Calculated properties

According to r2SCAN+rVV10, a Pca2_1 ZrO2 (001) slab in vacuum (6 cation layers) (P ∥ c, F⁻(ads) on the P+ face and substitutional F_O on the P− face, 1 of each per 27 Å² cell) (remark: not checked against measurements) has a mean Bader charge of the cations in cation layer 1 from the face the polarization points toward of 2.65 e, a mean Bader charge of the cations in cation layer 2 from the face the polarization points toward of 2.68 e, a mean Bader charge of the cations in cation layer 3 from the face the polarization points toward of 2.68 e, a mean Bader charge of the cations in cation layer 4 from the face the polarization points toward of 2.68 e, a mean Bader charge of the cations in cation layer 5 from the face the polarization points toward of 2.68 e and a mean Bader charge of the cations in cation layer 6 from the face the polarization points toward of 2.65 e.
At the r2SCAN+rVV10 level, an m-HfO2 (-101) slab in vacuum (P21/c, 8 cation layers) (under +1.5% biaxial strain, clean surfaces) (remark: not checked against measurements) shows a layer-averaged cation Bader charge (cation layer 1 from the surface, mean of top and bottom) of 2.57 e, a layer-averaged cation Bader charge (cation layer 2 from the surface, mean of top and bottom) of 2.64 e, a layer-averaged cation Bader charge (cation layer 3 from the surface, mean of top and bottom) of 2.66 e and a layer-averaged cation Bader charge (cation layer 4 from the surface, mean of top and bottom) of 2.66 e.
At the r2SCAN+rVV10 level, an m-Hf0.5Zr0.5O2 (-111) slab in vacuum (P21/c, 5 cation layers) (ordering: alternating Hf/Zr planes, surface substitution: O → NH, 4 per face per cell, cell area: 44 Å²) (remark: not checked against measurements; sensitive to the arrangement of H) shows a mean cation q_Bader (cation layer 1 from the higher-E_vac face) of 2.55 e, a mean cation q_Bader (cation layer 2 from the higher-E_vac face) of 2.66 e, a mean cation q_Bader (cation layer 3 from the higher-E_vac face) of 2.66 e, a mean cation q_Bader (cation layer 4 from the higher-E_vac face) of 2.64 e and a mean cation q_Bader (cation layer 5 from the higher-E_vac face) of 2.56 e.